| Compound | Case | Functional | Remark | Result |
|---|---|---|---|---|
| m-ZrO2 | Re dopant on a Zr site, net spin 2 μB at charge -1 and 1 μB at charge -2, in a metastable form at charge -2 | HSE06 + one-dimensional multiphonon theory | one charge is never the lowest (negative U); the carrier changes its orbital on the way; from an extrapolated curve; such values missed their lab check badly, and real capture can be far faster | direct multiphonon capture cross-section at 300 K (electron capture at charge -1) 4.1e-19 cm²; direct multiphonon capture cross-section at 150 K (electron capture at charge -1) 4e-22 cm²; direct multiphonon capture cross-section at 450 K (electron capture at charge -1) 6.8e-18 cm²; direct multiphonon capture coefficient at 300 K (electron capture at charge -1) 2.8e-12 cm³/s; activation energy of the capture cross-section near 300 K (electron capture at charge -1) 0.21 eV |
| monoclinic HfO2 | Au interstitial, net spin 1 μB at charge 0 and 0 μB at charge -1 | HSE06 + one-dimensional multiphonon theory | one charge is never the lowest (negative U); one vibration describes it poorly; depends on where the coupling is taken; such values missed their lab check badly, and real capture can be far faster | direct multiphonon capture cross-section at 300 K (electron capture at charge 0) 4.1e-17 cm²; direct multiphonon capture cross-section at 150 K (electron capture at charge 0) 2.9e-17 cm²; direct multiphonon capture cross-section at 450 K (electron capture at charge 0) 8.4e-17 cm²; direct multiphonon capture coefficient at 300 K (electron capture at charge 0) 3.9e-10 cm³/s; activation energy of the capture cross-section near 300 K (electron capture at charge 0) 0.03 eV |